First-principles data

Compound  Symmetry  System  Functional  Remark  Result
monoclinic Ga$_{2}$O$_{3}$  -  Hf-Be pair (Hf$_{\mathrm{Ga}}$–Be$_{\mathrm{Ga}}$), charge +1, spin 1/2, on the Ga site with 4 O at a mean 1.84 Å and the Ga site with 6 O at a mean 2.00 Å, about C1 symmetry, nucleus: Ga with 4 O at 1.83 to 1.88 Å, 3.35 Å from the atom with the most spin  HSE06  -  C$_{Q}$(⁶⁹Ga) 21.8 MHz; quadrupole asymmetry parameter 0.21; net unpaired spin inside the atomic Voronoi polyhedron 0.000 electrons
cubic CoSi$_{2}$  No. 225  C atoms randomly occupying interstitial sites, c = 2.9/100 per lattice site, initialized at the position found in a DFT site search, static ions, averaged over current directions  PBEsol + Kubo-Greenwood  not checked against measurements; the interstitials may not be on their most stable site; another site could change it twofold or more  ρ$_{0}$ 28.1 uOhm cm; ρ$_{res}$/c (c = defect concentration) 9.7 μΩ cm per % of sites
Rh(100) + 20.9 F/nm² (adsorbed on the bare surface)  -  in-plane supercell area: 1.15 nm2  r²SCAN+rVV10  a rebuilt layer, which a real surface needn't reach; from a provisional projection; its electronic state is in doubt; r2SCAN+rVV10's magnetism here may be an artefact  initial-state average ICOHP of the back bonds to Rh left unbroken, for surface Rh that gains 2 added F neighbours -1.32 eV; bond-averaged ICOHP for intact back bonds from surface Rh with 2 added F to neighboring Rh, after modification -1.19 eV
α-quartz SiO$_{2}$  -  Li-B pair (Li$_{\mathrm{i}}$–B$_{\mathrm{Si}}$), charge -1, spin 1/2, about C1 symmetry, nucleus: O with 2 Si at 1.60 to 1.66 Å, 1.66 Å from the atom with the most spin  r²SCAN on HSE06 geometries  this charge is never the stable one; in a test radical the isotropic part was over 25% off the all-electron value  isotropic ¹⁷O HFCC -17.8 MHz; ¹⁷O dipolar hyperfine coupling T (A∥ = a$_{iso}$ + 2T) -2.03 MHz
amorphous In-Ga oxide (In:Ga = 2:1)  -  In atom (bonded to 5 O; 3.87 Å from the defect) at an O vacancy holding two H (charge 0; as two H on metals; the missing O was bonded to 4 In; nearest metals In at 2.2 Å, In at 2.2 Å, In at 2.3 Å, In at 2.4 Å and Ga at 3.7 Å)  LAK on r²SCAN geometries  such values missed their lab check, which had only other elements; a learned potential made the glass  ¹¹⁵In quadrupolar coupling constant C_Q -136 MHz
the reaction CO* → C* + O* on Ni-terminated δ-Ni2Si(100) (axes b < a < c) precovered with 5.7 CO per nm²  -  1.05 nm² cell  rev-vdW-DF2  this method missed its lab check on clean surfaces' barriers  transition-state energy relative to the adsorbed reactant 2.10 eV; transition-state energy relative to the separately adsorbed products 0.63 eV; E$_{TS}$ relative to the gas-phase reactant 0.61 eV; ΔE$_{a}$,app (covered − clean), with gas-phase reference states 0.16 eV
gaseous WCl5  -  name: tungsten pentachloride  binary-encounter-Bethe (BEB) theory on G0W0 levels//ωB97X-D3(BJ)  not checked against measurements  Maxwellian EII rate coefficient at kT_e = 2 eV 4.6e-16 m³/s; Maxwellian EII rate coefficient at kT_e = 3 eV 4.2e-15 m³/s; Maxwellian EII rate coefficient at kT_e = 5 eV 2.9e-14 m³/s; Maxwellian EII rate coefficient at kT_e = 10 eV 1.6e-13 m³/s
hydrolysis of the Si–N bond in the silicon nitride cluster model Si(NH$_{2}$)$_{2}$(OH)-NHSiH$_{3}$ by water in aqueous solution  -  no further explicit waters, etchant at 1 mol/L, associative path  ωB97M-V/SMD//B3LYP-D4  this method missed its lab check  electronic energy of the entrance-channel complex relative to the separated-reactant asymptote -20.3 kJ mol⁻¹; TS1 electronic energy relative to infinitely separated reactants (Si-O bond forming, H transferring) 61.1 kJ mol⁻¹; electronic energy of INT (adduct) relative to infinitely separated reactants -55.9 kJ mol⁻¹; ΔE(TS2, Si–N cleavage + H transfer) vs. separated reactants 59.3 kJ mol⁻¹; relative electronic energy of the product complex (separated reactants set to zero) -51.3 kJ mol⁻¹
m-Hf$_{0.5}$Zr$_{0.5}$O$_{2}$ ($\bar{1}$01) slab in vacuum (P21/c, 8 cation layers)  -  cations ordered in alternating Hf and Zr planes, 1 NH$_{3}$ per surface, in-plane cell area 35 Å²  r²SCAN+rVV10  not checked against measurements; sensitive to the arrangement of H; the k-mesh can miss a band edge  ionisation potential averaged over the two faces 5.60 eV; E$_{ea}$ averaged over the two sides 1.33 eV; calculated E$_{gap}$ (counting any surface states) 4.3 eV
the gas-phase dissociative ionization e⁻ + LaCp2H → LaCp2⁺ + H + 2 e⁻  -  -  PBE0-D3(BJ)//ωB97X-D3(BJ)  not checked against measurements  thermodynamic energy threshold E$_{thr}$ at 0 K 7.38 eV
clean (110) facet of RuAl  -  ordered monolayer of the amine C10H6F17N (R-NH2 → RNH2*, R = 1H,1H,2H,2H-perfluorodecyl), 2.28 molecules per square nanometre, with 2 in the computational cell  rev-vdW-DF2  this kind of calculation missed its lab check; r2SCAN+rVV10's magnetism here may be an artefact; such changes were mostly too negative  overlayer-induced change in work function ΔW -0.96 eV
amorphous In-Zn oxide (In:Zn = 5:1)  -  O atom (bonded to 4 In; 3.38 Å from the defect) (the higher in coupling of 2 such) at interstitial H (charge +1; as a hydroxyl; nearest metals Zn at 2.4 Å, In at 2.6 Å, In at 2.7 Å, In at 3.0 Å and In at 3.1 Å)  HSE06 on r²SCAN geometries  such values missed their lab check; a learned potential made the glass; the sign means little, as η is near 1  ¹⁷O quadrupole coupling constant (C_Q) 1.86 MHz
OH⁻-induced splitting of SiF$_{3}$-OSiH$_{3}$ (SiO$_{2}$ model cluster) at its Si–O bond under aqueous conditions  -  plus 2 explicit H2O, etchant conc. 1 M, proceeding associatively  ωB97M-V/C-PCM//B3LYP-D4  this method missed its lab check  free energy of the pre-reaction complex with respect to the isolated reactants at 25 °C 33.8 kJ mol⁻¹; ΔG of the first intermediate (adduct) vs. separated reactants at 25 °C -98.5 kJ mol⁻¹; ΔG‡(TS2) with respect to the separated reactants for Si–O bond formation at 25 °C -70.0 kJ mol⁻¹; free energy of intermediate 2 (an adduct) with respect to the isolated reactants at 25 °C -68.9 kJ mol⁻¹; free-energy change from the separated reactants to the third transition state at 25 °C (breaking of the Si-O bond and transfer of 2 H) -24.8 kJ mol⁻¹; ΔG of the product complex vs. separated reactants (25 °C) -94.2 kJ mol⁻¹
Mo at the coincidence interface of Cu(111) with bcc Ta(110)  -  most stable site, one solute atom per 0.78 nm², matched at 14:10 surface cells, rotated by 10.2°, Ta strained by 3.1% and -2.7%  r²SCAN  an idealized interface, with no sites tried inside the Ta  solute-to-nearest-Ta distance for the Mo solute 2.53 Å; solute-to-nearest-Cu distance for the Mo solute 2.56 Å; Bader charge of the molybdenum solute 0.12 e; m$_{Hirshfeld}$ of the Mo solute 0.00 Bohr magnetons; Voronoi volume V$_{V}$ of solute Mo 13.8 Å3
the reaction Al(dmap)(CH3)2* → Al(CH3)2* + dmap* on Ni(111)  -  dmap: 1-dimethylamino-2-propoxide  harmonic transition-state theory on r²SCAN+rVV10//rev-vdW-DF2  the same calculation in rev-vdW-DF2 missed its lab check on barriers; a pose with a barely broken bond is lower; only an estimate, as no saddle converged; further bonds break past the saddle  log10 k$_{fwd}$ (s⁻¹) at 200 °C 1.7; log10 k$_{fwd}$ (s⁻¹) at 300 °C 3.5; log10 k$_{fwd}$ (s⁻¹) at 400 °C 4.8
F(ads) on the Cu (100) facet  -  1.7 F atoms per nm², energetically preferred site  BEEF-vdW on rescaled rev-vdW-DF2 geometries  the same calculation in rev-vdW-DF2 missed its lab check on pure metals; has an imaginary mode, so a lower structure may lie near  E$_{ads}$ of F vs. HF(g) − ½ H$_{2}$(g), negative if exothermic -0.38 eV